crystal	space group	system	method	remark	theoretical band gap [eV]
NbInO<sub>4</sub>	Pnc2, no. 30	+2.4% biaxial strain parallel to (001)	DD-r²SCANH	-	5.3
Si7C	P-4m2	+0.5% biaxial strain in the (001) plane	HSE06	doubtful	0.3
ordered Ta<sub>1.5</sub>Nb<sub>1.5</sub>Ir	Pmm2, no. 25	-	HSE06	-	0.0
half-Heusler IrTiAs	F-43m, no. 216	-	B1WC	-	1.7